Computed values

formula  space group  functional  remark  mixing enthalpy with respect to P$\bar{6}$m2 BN and P$\bar{6}$m2 GaN [meV per atom]
Ga$_5$BN$_6$  P$\bar{6}$2m  rev-vdW-DF2  doubtful: the cell and its end members may not have kept one structure  115.3
GaB$_5$N$_6$  P$\bar{6}$2m  HSE  doubtful: it includes the strain energy of another functional's geometry  160.1
Ga$_2$BN$_3$  Amm2  HSE  doubtful: it includes the strain energy of another functional's geometry  77.48